Simulation summary

Crystal; Case; Functional; E_def,surf [eV]; Adsorbate deformation energy [eV]; Interaction energy of the deformed adsorbate and surface [eV]; E_ads,nl (nonlocal dispersion part of the adsorption energy) [eV]
MoF₆ adsorbed on a bare GaN(101̄0) slab; molecular adsorption, coverage 1.01 nm⁻²; r²SCAN+rVV10; 1.41; 4.45; -8.79; -0.47